Calculated properties

- monoclinic HfO2 [P21/c], vacancy of O next to a vacancy of O, charge -1, spin 1/2, on the O site with 4 Hf at a mean 2.20 Å and the O site with 4 Hf at a mean 2.20 Å, about Ci symmetry, nucleus: Hf with 5 O at 2.05 to 2.25 Å, with the most spin, mean of 2 alike: r²SCAN on HSE06 geometries (remark: hardly checked against measurements for such a metal; the orbital term is left out, and may be large; the isotropic part lacks core polarization) ¹⁷⁷Hf Fermi contact hyperfine interaction 15.9 MHz, axial part (A∥ − A_iso)/2 of the ¹⁷⁷Hf hyperfine tensor -5.82 MHz
- ordered Hf0.5Zr0.5O2 [Pc], Ti at the Hf position (Ti_Hf), polar orthorhombic phase, Hf and Zr in alternate (001) planes, charge +2, spin 1, about C1 symmetry, nucleus: Hf with 7 O at 2.11 to 2.22 Å, 3.28 Å from the atom with the most spin: HSE06 hybrid DFT (remark: hardly checked against measurements for such a metal; a lower, rearranged state exists; the isotropic part lacks core polarization) ¹⁷⁷Hf Fermi contact hyperfine interaction -7.18 MHz, axial part (A∥ − A_iso)/2 of the ¹⁷⁷Hf hyperfine tensor -0.27 MHz